Computed values

* rhombohedral yttrium oxyfluoride, iridium substituting for yttrium (Ir_Y): DD-RSH-CAM distance from the Ir atom to its nearest neighbour, O (charge 0) 1.87 Å, displacement of the Ir atom from the lattice site (charge 0) 1.05 Å, distance from the Ir atom to its nearest neighbour, O (charge -1) 1.96 Å, displacement of the Ir atom from the lattice site (charge -1) 1.09 Å, distance from the Ir atom to its nearest neighbour, O (charge -2) 2.02 Å, displacement of the Ir atom from the lattice site (charge -2) 1.24 Å
* zirconium disilicide (Cmcm, #63), interstitial fluorine (F_i) diffusion, at the highest saddle for diffusion in three dimensions, F next to 2 Si and 2 Zr: r²SCAN Bader charge of F -0.99 e, Bader volume of F 8.8 Å³
* diamond (carbon), hydrogen–beryllium complex (H_i–Be_C), charge 0, spin 1/2, about Cs symmetry, nucleus: H with 1 C at 1.10 Å and 1 Be at 1.25 Å, part of the defect, 1.65 Å from the atom with the most spin: PBEsol on HSE06 geometries (remark: probably depends on the cell's size) isotropic ¹H hyperfine coupling a -7.27 MHz, axial ¹H hyperfine coupling b (A∥ = a + 2b) 9.95 MHz, net spin on the atom (in its Voronoi cell) 0.023 electrons
* one Cd atom on free-standing monolayer 1T-HfSe2 with one Se vacancy in the upper face, where it lands from above: r2SCAN+rVV10 Bader charge of Cd 0.09 e, Hirshfeld moment of Cd 0.00 μB, net spin moment 0.0 μB, shortest Cd-Hf distance 3.13 Å
* a-Ga2O3, O atom (bonded to 3 Ga; 2.92 Å from the defect) at interstitial H (charge -1; as H on metal; nearest metals Ga at 1.5 Å, Ga at 2.4 Å, Ga at 3.1 Å, Ga at 3.2 Å and Ga at 3.3 Å): LAK on r2SCAN geometries (remark: such values missed their lab check; a learned potential made the glass; usually not the lowest form at this charge) quadrupole coupling C_Q of ¹⁷O 4.49 MHz
* sapphire (alumina), zinc–magnesium complex (Zn_Al–Mg_Al), in its lowest form at each charge: HSE06 (remark: the supercell may bias an open shell's anisotropy; not checked against measurements) change in formation energy at a hydrostatic volume change of -1.5% (charge +1, Fermi level at the valence band top) 246 meV, change in formation energy at a hydrostatic volume change of +1.5% (charge +1, Fermi level at the valence band top) -248 meV, change in formation energy at -2% biaxial strain in the (001) plane (charge +1, Fermi level at the valence band top) 587 meV, change in formation energy at +2% biaxial strain in the (001) plane (charge +1, Fermi level at the valence band top) -470 meV, change in formation energy at -1% strain under uniaxial stress along [100] in the most favourable orientation (charge +1, Fermi level at the valence band top) 94 meV, change in formation energy at +1% strain under uniaxial stress along [100] in the most favourable orientation (charge +1, Fermi level at the valence band top) -95 meV
* monoclinic HfO2(-111) hydroxylated to 2.3 terminal OH/nm² and 2.3 bridging OH/nm², reaction O-Mg(C5H5)* + H2O → O-Mg(OH)* + CpH (co-reactant's ligand exchange; following O-H* + MgCp2 → O-Mg(C5H5)* + CpH; the grafted Mg is bonded to two O and one OH of the surface), 1.31 nm² cell: HSE06-D3(BJ)//r2SCAN+rVV10 (remark: r2SCAN+rVV10 missed its lab check on barriers; a higher saddle may lie on the way; the barrier may be largely the molecule's release from another site; the saddle covers only a later part of the step) activation barrier (from the adsorbed state) 0.85 eV, transition-state energy (relative to the separated reactants) -0.49 eV, overall barrier (largest rise from any state to a later one, desorption included) 1.35 eV
* the reaction MoCl5* + H* → MoCl4* + HCl* on Mo/Si-terminated tetragonal MoSi2(110): optB88-vdW//rev-vdW-DF2 (remark: the same calculation in rev-vdW-DF2 missed its lab check; the saddle is only one stage's, and another may be higher; DFT didn't follow the whole path) activation barrier from the separately adsorbed reactants 1.99 eV